Calculated properties

Q: What does HSE06 give for orthorhombic indium tungstate?
A: The net spin moment is 0.00 Bohr magnetons per atom.

Task: estimate the r²SCAN result for W4Ta (R-3m).
Answer: net spin moment 0.00 Bohr magnetons per atom

Task: estimate the r²SCAN result for Tb3Mn2Co7 (R-3m) (remark: 4f moments left out).
Answer: net spin moment 1.28 Bohr magnetons per atom

Q: What does r²SCANh give for TaTiHoO6 (P2_1/c) (remark: 4f moments left out)?
A: The net spin moment is 0.00 Bohr magnetons per atom.